compound	symmetry	functional	result
TaMnGe	P$\bar{6}$2m, hexagonal	r²SCAN	cell volume per atom 15.0 Å3/atom
Ti$_{6}$CoIn$_{2}$	P$\bar{6}$2m, hexagonal	r²SCAN	plasma energy ħω_p 1.41 eV; v$_{F}$,rms 1.09 ×10⁵ m/s; ρ$_{0}$ × λ 29.7 ×10⁻¹⁶ Ω m²; lowest Drude plasma frequency 1.28 eV; maximum Drude plasma frequency 1.65 eV; ρλ along the most favorable axis 22.8 ×10⁻¹⁶ Ω m²